First-principles data

[rev-vdW-DF2] CH₃NC(CH₃)NCH₂_ads on nickel (111) (remark: this method missed its lab check): adsorption energy E_ads (negative = bound) = -2.60 eV, formation energy w.r.t. CH₄(g) + NH₃(g) + H₂(g) = 3.54 eV
[rev-vdW-DF2] SiH₃N(CH₃)₂_ads on tungsten (110) (remark: this method missed its lab check): adsorption energy E_ads (negative = bound) = -3.28 eV, formation energy relative to CH₄(g), NH₃(g), SiH₄(g) and H₂(g) = -1.66 eV
[rev-vdW-DF2] HF adsorbed on the bare (111) facet of Pt, coverage 0.94 per nm², intact (remark: the same calculation in r2SCAN+rVV10 missed its lab check): adsorption energy (negative if bound) = -0.17 eV
[r²SCAN+rVV10] B₂H₆/Ge(100)-(2×1)-H (one H bonded to each dimer atom), coverage 0.78 per nm², intact (remark: not checked against measurements): adsorption energy (negative if bound) = -0.20 eV
[HSE06-D3//r²SCAN+rVV10] 1,2,4-triazole adsorbed on Si(100)-(2×1), with one OH and one H on each dimer, and every OH on the same side of the row, coverage 0.85 per nm², intact (remark: not checked against measurements): adsorption energy (negative if bound) = -0.88 eV
[RPBE-D3//r²SCAN+rVV10] fluorinated m-HfO₂(1̄11) (18.3 F/nm²) with adsorbed NH, coverage 0.76 per nm², intact (remark: not checked against measurements; the surface is metastable, as it has a lower form; a bond of the surface opens): adsorption energy (negative if bound) = -1.92 eV
[rev-vdW-DF2//r²SCAN+rVV10] H₂O on the clean TiO₂-terminated tetragonal SrTiO₃(001) surface, coverage 0.83 per nm², intact (remark: the real surface's reconstruction is left out): adsorption energy (negative if bound) = -0.86 eV
[RPA+rSE@PBEsol//r²SCAN+rVV10] HF on clean β-Si₃N₄(101̄0), coverage 0.76 per nm², intact (remark: not checked against measurements; at best metastable, as a reacted form is lower in r2SCAN+rVV10): adsorption energy (negative if bound) = -0.60 eV
[optB88-vdW//rev-vdW-DF2] SiCl₄/IrSi(011), Si-terminated, axes b < a < c (remark: the same calculation in rev-vdW-DF2 missed its lab check): adsorption energy E_ads (negative = bound) = -0.55 eV, formation energy w.r.t. HCl(g) + SiH₄(g) + H₂(g) = -3.80 eV
[rev-vdW-DF2//r²SCAN+rVV10] HCl adsorbed on an amorphous Si₂N₂O surface terminated with 1.7 NH₂, 3.4 OH and 3.4 NH groups per nm², coverage 0.85 per nm², intact (remark: not checked against measurements; one small patch, and a learned potential made the glass; the surface is metastable, as it has a lower form; at best metastable, as a reacted form is lower in r2SCAN+rVV10): adsorption energy (negative if bound) = -0.57 eV
[HSE06-D3//r²SCAN+rVV10] HNEtMe adsorbed on amorphous Al2O3 with 7.2 OH per nm², coverage 0.90 per nm², intact (remark: not checked against measurements; one small patch, and a learned potential made the glass; the surface is metastable, as it has a lower form): adsorption energy (negative if bound) = -1.45 eV
[ωB97M-V//r²SCAN+rVV10] H2O adsorbed on GaN(0001), with H on three in four of the top Ga atoms, coverage 0.95 per nm², intact (remark: not checked against measurements; the slab has an unscreened polarization field): adsorption energy (negative if bound) = -1.40 eV
[rev-vdW-DF2//r²SCAN+rVV10] RuCpEt(CO)2 adsorbed on hydroxylated anatase TiO2(001), with 4.7 terminal OH per nm², coverage 0.78 per nm², intact (remark: not checked against measurements; the real surface's reconstruction is left out): adsorption energy (negative if bound) = -0.69 eV
[r²SCAN+rVV10//rev-vdW-DF2] HCN adsorbed on Si-terminated NiSi2(111) (remark: the same calculation in rev-vdW-DF2 missed its lab check): adsorption energy E_ads (negative = bound) = -0.88 eV, formation energy w.r.t. CH₄(g) + NH₃(g) + H₂(g) = 2.70 eV
[HSE06-D3//r²SCAN+rVV10] BCl3 adsorbed on a free monolayer of MoS2, with one top S in 16 missing, coverage 0.72 per nm², intact (remark: not checked against measurements): adsorption energy (negative if bound) = -0.58 eV
[HSE06-D3//r²SCAN+rVV10] H₂O on the (101) surface of α-cristobalite SiO₂ carrying 4.9 NH₂ groups per nm², coverage 0.61 per nm², intact (remark: not checked against measurements; the surface is metastable, as it has a lower form): adsorption energy (negative if bound) = -0.53 eV
[RPBE//rev-vdW-DF2] CH3C(NH)NH2 adsorbed on Co(0001) (remark: the same calculation in rev-vdW-DF2 missed its lab check): adsorption energy E_ads (negative = bound) = -0.16 eV, formation energy w.r.t. CH₄(g) + NH₃(g) + H₂(g) = 3.03 eV
[rev-vdW-DF2] CH3CH(CH3)CH3 adsorbed on Mo/N-terminated β-Mo2N(001) (remark: this method missed its lab check): adsorption energy E_ads (negative = bound) = -0.54 eV, E_f (vs. CH₄(g), H₂(g)) = 1.36 eV
[rev-vdW-DF2] Ru(dmpd)2 adsorbed on Ru(0001) precovered with 7.5 NH per nm², 1.59 nm² cell, dmpd: 2,4-dimethylpentadienyl (remark: this method missed its lab check on clean surfaces): adsorption energy E_ads (negative = bound) = -0.26 eV
[RPBE//rev-vdW-DF2] HCN adsorbed on the Ir(111) surface precovered with 5.8 × 10^14 CH/cm², 1.03 nm² cell (remark: the same calculation in rev-vdW-DF2 missed its lab check on clean surfaces): adsorption energy E_ads (negative = bound) = -0.22 eV, change in adsorption energy relative to the clean surface (positive = weaker binding) = 0.45 eV
[RPBE//rev-vdW-DF2] C₂H₄(ads) on Al₃Ti(110) with Al termination (remark: the same calculation in rev-vdW-DF2 missed its lab check): adsorption energy E_ads (negative = bound) = 0.17 eV, E_f (vs. CH₄(g), H₂(g)) = 2.59 eV
[rev-vdW-DF2] Si₂H₆ on Si/Rh(111) at an Si precoverage of 9.9 atoms/nm², 1.01 nm² cell (remark: this method missed its lab check on clean surfaces): adsorption energy E_ads (negative = bound) = -0.38 eV
[rev-vdW-DF2] SiO adsorbed on the Al/Ni termination of NiAl(110) (remark: this method missed its lab check): adsorption energy E_ads (negative = bound) = -2.24 eV, formation energy w.r.t. H₂O(g) + SiH₄(g) + H₂(g) = -0.93 eV
[r²SCAN+rVV10] HfCl4 adsorbed on fluorinated MgO(111), with 13.1 bridging F per nm², coverage 1.09 per nm², intact (remark: not checked against measurements): adsorption energy (negative if bound) = -0.38 eV